| Compound | Case | Method | Remark | Adsorbed-product state energy with respect to the isolated reactants (with annealing of the surface) [eV] |
|---|---|---|---|---|
| amorphous HfO2 with 6.7 OH per nm² | reaction Ge2H6 → Ge2H5* + H* (with the H going to the surface's O), 1.19 nm² cell | optB88-vdW//r²SCAN+rVV10 | not checked against measurements; one patch of a glass that a learned potential made; other bonds change too | -0.22 |